Task: estimate the PBEsol ΔSCF on r2SCAN geometries result for a Ti atom (bonded to 1 H at 1.81 Å, 1 C at 2.16 Å and 3 Al at 2.67 to 2.83 Å; bonded to the added H; in the electrode's outer plane) at H on O's site (1.6 Å into the monoclinic HfO2(001) from the electrode's outer plane) in a stack of monoclinic HfO2(001) between Ti3AlC(001) electrodes (remark: atoms' shifts narrowly missed their lab check; one small model of the interface; the stack's own moments are left out).
Answer: EB(Ti 2p, with defect) − EB(Ti 2p, same atom without defect) -0.21 eV, initial-state contribution to the Ti 2p core-level shift relative to the same atom without the defect -0.25 eV and screening part of the defect-induced Ti 2p core-level shift (same atom, with vs. without the defect) 0.04 eV

Task: estimate the PBEsol ΔSCF on r2SCAN geometries result for a Ti atom (bonded to 4 N at 2.05 to 2.11 Å and 1 O at 2.23 Å; bonded to the added N; in the electrode's outer plane) at interstitial N (1.4 Å outside the electrode's outer plane) in a stack of monoclinic HfO2(001) between TiN(111) electrodes (remark: atoms' shifts narrowly missed their lab check; one small model of the interface).
Answer: EB(Ti 2p, with defect) − EB(Ti 2p, same atom without defect) 0.13 eV, initial-state contribution to the Ti 2p core-level shift relative to the same atom without the defect 0.13 eV and screening part of the defect-induced Ti 2p core-level shift (same atom, with vs. without the defect) 0.00 eV

Task: estimate the HSE06 ΔSCF on r2SCAN geometries result for a Ga dopant on a Ti site next to the H interstitial in rutile TiO₂ (charge 0, atom: Ti with 6 O at 1.85 to 2.13 Å and 1 H at 2.37 Å, 2.4 Å from the defect) (remark: such values missed their lab check, which had only other elements).
Answer: Ti 2p BE shift vs. pristine crystal -0.18 eV

Q: What does LAK ΔSCF on r2SCAN geometries give for a Ti atom (bonded to 3 N at 2.09 to 2.13 Å and 2 O at 2.11 to 2.27 Å; bonded to the added O; in the electrode's outer plane that the polarization points towards) at interstitial O (1.4 Å outside the electrode's outer plane that the polarization points towards) in a stack of orthorhombic Hf₀.₅Zr₀.₅O₂ slab between the (111) surfaces of two TiN electrodes (remark: atoms' shifts narrowly missed their lab check; one small model of the interface; the stack's own moments are left out)?
A: The EB(Ti 2p, with defect) − EB(Ti 2p, same atom without defect) is 0.19 eV.

Task: estimate the LAK ΔSCF on r2SCAN geometries result for a Ti atom (bonded to 5 N at 2.07 to 2.12 Å and 1 O at 2.08 Å; bonded to the added O; 2.2 Å into the electrode from the electrode's outer plane against the amorphous HfO2) at O on N's site (in the electrode's outer plane against the amorphous HfO2) in a stack of a-HfO₂ and a-SiO₂ between two TiN(001) electrodes (+1.7 O/nm²) (remark: atoms' shifts narrowly missed their lab check; one small model of the interface; the stack has a lower, rebuilt form).
Answer: EB(Ti 2p, with defect) − EB(Ti 2p, same atom without defect) 0.08 eV

Task: estimate the PBEsol ΔSCF on r2SCAN geometries result for a Mg dopant on a Hf site next to a Ti dopant on a Hf site in ordered Hf₀.₅Zr₀.₅O₂ (Pc) (polar orthorhombic phase, Hf and Zr in alternate (001) planes, charge -2, atom: Ti with 7 O at 1.80 to 2.46 Å, part of the defect) (remark: such values missed their lab check, which had only other elements).
Answer: Ti 2p core-level shift with respect to Ti_Hf in the 0 charge state -0.49 eV

Task: estimate the LAK ΔSCF on r2SCAN geometries result for a Ti atom (bonded to 6 N at 1.77 to 2.41 Å; bonded to the added N; in the electrode's outer plane) at N on O's site (1.9 Å into the amorphous Al2O3 from the electrode's outer plane) in a stack of amorphous Al₂O₃ layer between (001)-oriented TiN electrodes with an additional 5.2 oxygen atoms per square nanometre (remark: atoms' shifts narrowly missed their lab check; one small model of the interface; the stack has a lower, rebuilt form).
Answer: EB(Ti 2p, with defect) − EB(Ti 2p, same atom without defect) -0.54 eV

Task: estimate the PBEsol ΔSCF on r2SCAN geometries result for a Ti dopant on a Si site next to a vacancy on the C sublattice in 4H-SiC (4H polytype, charge -2, on the C site with 4 Si at 1.88 to 1.90 Å and the Si site with 4 C at 1.88 to 1.89 Å, atom: Ti with 3 C at 2.12 to 2.19 Å and 3 Si at 2.59 to 2.64 Å, part of the defect) (remark: such values missed their lab check, which had only other elements).
Answer: Ti 2p core-level shift with respect to Ti_Si in the 0 charge state -1.57 eV

Task: estimate the PBEsol ΔSCF on r2SCAN geometries result for a Ti atom (bonded to 4 O at 1.75 to 2.09 Å and 2 N at 2.13 to 2.27 Å; bonded to the added O; 1.2 Å outside the electrode's outer plane) at interstitial O (2.5 Å into the monoclinic ZrO2(010) from the electrode's outer plane) in a stack of TiN(001)/monoclinic ZrO₂(010)/TiN(001) capacitor with excess oxygen (5.5 atoms/nm²) (remark: atoms' shifts narrowly missed their lab check; one small model of the interface; includes a wider rearrangement of the stack; atoms move off their sites).
Answer: EB(Ti 2p, with defect) − EB(Ti 2p, same atom without defect) 0.34 eV, initial-state contribution to the Ti 2p core-level shift relative to the same atom without the defect -0.02 eV and screening part of the defect-induced Ti 2p core-level shift (same atom, with vs. without the defect) 0.36 eV